Computed values

amorphous oxide with a metal composition of In:Ga:Zn = 1:3:6, Zn atom (bonded to 4 O and 1 H; to 4 O without the defect; 1.77 Å from the defect) at interstitial H (charge -1; as H on metal; nearest metals Ga at 1.7 Å, Zn at 1.8 Å, Ga at 2.2 Å, Ga at 2.6 Å and In at 3.5 Å) / HSE06 on r2SCAN geometries (remark: such values missed their lab check; a learned potential made the glass; usually not the lowest form at this charge) / ⁶⁷Zn quadrupolar coupling constant C_Q: 23.5 MHz
Si0.5Ge0.5(100)-(2×1), with one H on each dimer atom versus amorphous HfO2 with 6.7 OH per nm², initial uptake of tetrakis(dimethylamido)hafnium after the inhibitor (dimethylamino)trimethylsilane (100 Pa; a layer with a one-molecule gap in each cell wherever it stays), precursor at 10 Pa / transition-state theory on ωB97M-V//r2SCAN+rVV10 (no better than guessing on published processes) (remark: r2SCAN+rVV10 missed its lab check on sticking probabilities; first steps on ideal surfaces, not a film's selectivity; one patch of a glass that a learned potential made; this approach missed its lab check on selectivity; uptake on H-terminated SiGe may be too low; uptake on HfO2 is rough) / log10 of the uptake rate on H-terminated SiGe over that on HfO2 (150 °C): -4.4 / log10 of the uptake rate on H-terminated SiGe over that on HfO2 (250 °C): -4.8 / log10 of the uptake rate on H-terminated SiGe over that on HfO2 (350 °C): -5.0
surface-bound CH₃NCH₂ on silicon-terminated NbSi₂(101̄2) / detailed balance with unit sticking on r2SCAN+rVV10//rev-vdW-DF2 (remark: the same calculation in rev-vdW-DF2 missed its lab check on binding energies) / log₁₀ of the desorption rate coefficient in s⁻¹ at 200 °C: -1.9 / log₁₀ of the desorption rate coefficient in s⁻¹ at 300 °C: 1.6 / log₁₀ of the desorption rate coefficient in s⁻¹ at 400 °C: 4.0
monoclinic (P21/c) HfO₂ where Gd and Sc occupy 6.25% and 6.25% of the cation sites and compensating vacancies occupy 3.12% of the O sites, σ = 0, single SQS configuration, Hf₂₈Gd₂Sc₂O₆₂ / HSE06 on r2SCAN+rVV10 geometries (remark: not checked against measurements) / relative energy (polar Pca2_1 phase = 0): -57.3 meV per formula unit
W-site Y in amorphous WN, site-averaged / r2SCAN meta-GGA (remark: not checked against measurements; a learned potential made the glass; only 2 sites gave a value; sites were chosen for an easy hop of the host's atom) / migration barrier into a neighboring W vacancy: 0.28 eV / vacancy-hop activation energy relative to W self-diffusion (migration barrier difference minus binding energy): -1.18 eV
CoSi₂(223) surface, fluorite-type, no reconstruction, stepped surface with (111) terraces ending in a full Si-Co-Si layer, edge termination ranked third in stability by PBEsol at the midpoint of the chemical potential range, minimum coordination number 4 (on Co), Si-deficient by 1 atom per period with respect to the crystal and its terraces / r2SCAN+rVV10 on rescaled PBEsol geometries (remark: not checked against measurements) / γ_surf (chemical potentials midway between the pure elements' limits): 2.35 J m-2
zinc blende BN, substitutional Cu impurity at the B site, charge state -2 / r2SCAN meta-GGA (remark: such values missed their lab check, which had only other elements) / B 1s core-electron binding energy shift ΔCEBE referenced to defect-free bulk (initial-state model, mean of 12 atoms at a distance of 2.6 Å from the defect centre): -1.48 eV
GaN, B-N pair (B_Ga–Nᵢ), charge +2, spin 1/2, about Cs symmetry, nucleus: N with 2 N at 1.39 Å and 1 B at 1.45 Å, part of the defect and with the most spin / r2SCAN on HSE06 geometries (remark: in a test radical the isotropic part was over 25% off the all-electron value) / isotropic ¹⁴N hfcc: 48.7 MHz / dipolar hyperfine coupling T of ¹⁴N (A∥ = A_iso + 2T): 32.8 MHz
bare amorphous HfO2, reaction MoOCl4 → MoOCl3* + Cl*, 1.19 nm² cell, gas at 10 Pa / transition-state theory on ωB97M-V//r2SCAN+rVV10 (remark: r2SCAN+rVV10 missed its lab check on sticking probabilities; an upper limit; no saddle was found; one patch of a glass that a learned potential made) / log10 γ (γ = reaction probability per collision) at 250 °C: 0.0
HfSiO₄ [I4₁/amd, No. 141], substitutional Sn impurity at the Hf site, ground-state configuration in each charge state / DD-r2SCAN (remark: not checked against measurements) / (0/−2) thermodynamic transition level above the valence band edge: 6.21 eV / pressure coefficient of ε(0/-2) − EV: 63 meV/GPa / pressure dependence of the (0/-2) level depth below EC, d(EC − ET)/dP: -39 meV/GPa
bare Si(001)-2×1, band of the Si-Si stretch of SiH2 bonded to Si (one mode per cell) at the reacting site after the step Si2H6(g) → Si2H5* + H* (at the two atoms of one dimer (bare Si and bare Si)), slab model with a cell area of 2.4 nm² / rev-vdW-DF2 (remark: not checked against measurements; the product may have lower forms) / integrated IR absorption intensity per cell, polarised along the surface normal: 1.1 km/mol
otherwise H-passivated 4H-SiC (0001) surface, reaction CH3* + H* → CH2* + H2(g) (elimination from an adsorbed fragment; the group's H leaves with the other site's H, and its C atom bonds to that site) at two neighbouring top atoms (Si-CH3 and Si-H), computational cell spanning 0.98 nm^2 / RPBE//r2SCAN+rVV10 (remark: not checked against measurements) / activation energy: 3.65 eV / reverse barrier from the adsorbed products: 1.35 eV
the aqueous equilibrium [BiF3(H2O)2] + F⁻ ⇌ [BiF4(H2O)]⁻ + H2O / ωB97M-V/SMD//B3LYP-D4 with no outer waters (remark: this method missed its lab check; the method's mean absolute error on like measurements is 8.1 log units) / log10 of the stability constant at 25 °C: 12.2 / standard free energy of reaction (ΔG°_r, 25 °C): -69.8 kJ mol⁻¹
adsorbate-free Cu(111) surface, ordered monolayer of the sulfonic acid C4H10O3S (R-SO3H → RSO3* + ½ H2, R = butyl), 3.64 molecules per square nanometre, with 1 in the computational cell / r2SCAN+rVV10 on rev-vdW-DF2 geometries (remark: this kind of calculation missed its lab check; such changes were mostly too negative) / work-function modification Δϕ due to the coating: -0.03 eV
diamond (C), Y on a lattice site, charge 0, 1 unpaired e⁻, defect conc. 1E20/cm³ / HSE06 (partly with r2SCAN force constants) + T-matrix and Boltzmann transport (remark: the same calculation in r2SCAN missed its lab check; leaves out scattering by the defect's spin or reorientation; from a small supercell, whose images affect the defect strongly; rough, as an atom is too loosely held to be harmonic) / κ_lat at 300 K with the defects modeled as pure mass disorder: 614 W/m·K / LTC at 300 K with the defect modelled solely by changes in interatomic force constants: 356 W/m·K
gas-phase reaction InH2(nPr) → InH3 + propene / PBE0-D3(BJ) / transition-state imaginary wavenumber (magnitude): 876 1/cm / r‡(C···H), breaking: 1.683 angstrom / r‡(In···C), breaking: 2.354 angstrom / internuclear distance of the partially formed In-H bond in the activated complex: 1.857 angstrom
an isolated pair of neutral H and Br atoms, lowest electronic state found, relative to the separate atoms / scalar-relativistic PBE0 (remark: not checked against measurements) / interaction energy at a separation of 0.05 Å: 6785.6 eV / interaction energy at a separation of 0.07 Å: 4251.8 eV / interaction energy at a separation of 0.1 Å: 2494.9 eV / interaction energy at a separation of 0.125 Å: 1740.7 eV / interaction energy at a separation of 0.15 Å: 1267.2 eV / interaction energy at a separation of 0.2 Å: 725.3 eV
a-SiO₂ surface, OH coverage 4.1 nm⁻², reaction O-SiH(NMe2)2* → O-SiH2(NMe2)* + MeN=CH2 (β-hydride elimination; following O-H* + SiH(NMe2)3 → O-SiH(NMe2)2* + HNMe2; the grafted Si is bonded to one O of the surface), 1.45 nm² simulation cell / HSE06-D3(BJ)//r2SCAN+rVV10 (remark: not checked against measurements; one patch of a glass that a learned potential made) / E_rxn to fully separated products: 2.39 eV / overall reaction energy to separated products, best site found: 2.20 eV / reaction energy to the adsorbed products, before desorption: 1.58 eV / E_des (product): 0.81 eV
gas-phase dissociation tBuCl → CH3CCl(CH2)CH3 + H, parent molecule: tert-butyl chloride / B2GP-PLYP-D3(BJ)//ωB97X-D3(BJ) (remark: not checked against measurements) / 0 K bond dissociation energy: 4.22 eV
bilayer of WSSe (S-W-Se from the bottom) on WSe2 sliding from AbA BaB to AbA CbC stacking, stacking sequence read from the bottom up, capital letters denote anions, lattice-matched by strain / r2SCAN+rVV10 (remark: not checked against measurements) / lattice const.: 3.268 angstrom / equibiaxial strain in the WSe₂ layer: -1.06 % / biaxial strain of the WSSe (S-W-Se from the bottom) layer: 0.97 % / magnitude of the electrostatic potential step across a lone WSSe layer on this lattice: 0.706 V / change in the electrostatic potential rise from the vacuum below to the vacuum above: -12.0 mV / half the magnitude of the change in 2D out-of-plane polarization on switching: 0.053 pC/m
RuSi [Pm3̄m, No. 221], Ru-on-Si antisite defect / PBEsol + dilute-defect thermodynamics (remark: not checked against measurements) / E_f,eff (low T, stoichiometric composition): 4.28 eV
gaseous [CuH]2, name: copper monohydride dimer / ωB97X-D3(BJ) / harm. freq. (mode 1/6, ascending): 181 1/cm / harm. freq. (mode 2/6, ascending): 365 1/cm / harm. freq. (mode 3/6, ascending): 573 1/cm / harm. freq. (mode 4/6, ascending): 1186 1/cm / harm. freq. (mode 5/6, ascending): 1538 1/cm / harm. freq. (mode 6/6, ascending): 1824 1/cm
W(110)/a-Al₂O₃/W(110) stack with 6.2 extra O atoms per nm², O atom (bonded to 1 Al at 1.80 Å and 2 W at 2.04 to 2.05 Å; 1.7 Å into the amorphous Al2O3 from the electrode's outer plane) in a stack / r2SCAN ΔSCF (remark: atoms' shifts narrowly missed their lab check; one small model of the interface; the stack has a lower, rebuilt form; the shift's zero is unsure by a few tenths of an eV) / O 1s XPS chemical shift referenced to the average binding energy of amorphous Al₂O₃ sites 3 to 5.5 Å from the metal: -1.35 eV
gas-phase ligand-exchange reaction RhH(CO)₄ + SiH₂Cl₂ → RhCl(CO)₄ + SiH₃Cl / ωB97M-V//ωB97X-D3(BJ) / Eckart-barrier tunneling enhancement factor at the highest saddle point at 100 °C: 1 / Eckart-barrier tunneling enhancement factor at the highest saddle point at 200 °C: 1 / Eckart-barrier tunneling enhancement factor at the highest saddle point at 300 °C: 1 / Eckart-barrier tunneling enhancement factor at the highest saddle point at 400 °C: 1
Ir single atom + V_Se(top) in free-standing InSe monolayer, binding site reached from above, in-plane periodic sheet, 63 atoms per cell excluding the adatom / r2SCAN+rVV10 / highest occupied molecular orbital (HOMO) energy with respect to the vacuum on the atom's side of the sheet: -6.20 eV / E_LUMO vs. vacuum level on the side with the atom: -5.35 eV
GaSb [F4̄3m, No. 216], Fe substituting for Ga at an intrinsic stacking fault (ISF) on (111), charge state 0 / r2SCAN meta-GGA / net atomic charge of Fe from Bader analysis, site nearest the fault plane: 0.56 e / nearest-neighbour distance of Fe at the site closest to the fault plane: 2.619 angstrom / Bader charge on Fe in the bulk-like region far from the fault: 0.55 e / distance between Fe and its closest neighboring atom, far from the fault: 2.619 angstrom / relaxation volume Ω_rel in the bulk-like region distant from the fault: -1.8 Å3
tetragonal (P42/nmc) phase of ZrO₂ doped with Sc on 6.25% of cation sites, with 1.56% of the O sites vacant for charge compensation, epitaxial constraint: polar phase (001), biaxial strain -2%, orientation of lowest energy for this phase, 1 SQS, Zr₃₀Sc₂O₆₃ / r2SCAN+rVV10 (remark: this method missed its lab check) / energy referenced to the polar Pca21 film: -1.3 meV per formula unit
gas-phase reaction Al(N(CH3)2)2(acac) → Al(N(CH3)2)2 + acac, acac: acetylacetonate / optB88-vdW//PBE0-D3(BJ) (remark: not checked against measurements) / molar reaction enthalpy at 298 K: 539.6 kJ mol⁻¹
Al₃Zr [I4/mmm, No. 139], native Zr interstitial, Strukturbericht D0_23 / LAK + defect scattering theory (remark: not checked against measurements; another form may be the real one) / orientationally averaged specific residual resistivity (dilute limit): 17.7 μΩ cm per at.%
wurtzite CoO(0001) with 5.7 bridging OH per nm² (a model of cobalt's native oxide), reaction MoCl5 → MoCl4* + Cl* at a full inhibitor layer of aniline (bound by aniline + OH* → C6H6N* + H2O; 3.6 per nm²), 1.40 nm² cell, gas at 10 Pa / transition-state theory on rev-vdW-DF2//r2SCAN+rVV10 (remark: not checked against measurements; from a constrained structure, not a true saddle; its electronic state is in doubt; other bonds change too; the adsorbed precursor is ionized, so this holds only at about one per cell; the product can fall back, so it assumes a further step that takes 1 s; the rate leaves out the wait in a deeper state, so may be far too fast; the top may be a constrained point on the way into the layer; this method nearly closes the oxide's gap; with estimated vibrations) / log10 of the net rate per site in s⁻¹ at 250 °C, ignoring competing reactions: 4.1 / log10 of the net rate per site in s⁻¹ at 400 °C, ignoring competing reactions: 3.0 / log10 of the net rate per site in s⁻¹ at 550 °C, ignoring competing reactions: 0.0
SiMe3(OMe) adsorbed on bare NiSi(010), in the setting Pnma, whose b is the shortest axis, undissociated, 0.89 molecules/nm² / rev-vdW-DF2 (remark: may include a relaxation of the slab itself; the thin slab distorts; the surface is metastable, as it has a lower form) / shortest O_ads–Si_surf bond distance: 1.94 angstrom
β-Si₃N₄ [P6₃/m, No. 176], substitutional C impurity at the N site, charge 0, spin 1/2, on the N site with 3 Si at a mean 1.73 Å, about C3h symmetry, nucleus: N with 3 Si at 1.74 Å, 2.84 Å from the atom with the most spin, mean of 2 alike / r2SCAN on HSE06 geometries / ¹⁴N nuclear quadrupole coupling constant: -1.92 MHz / Voronoi spin population of the atom: 0.066 electrons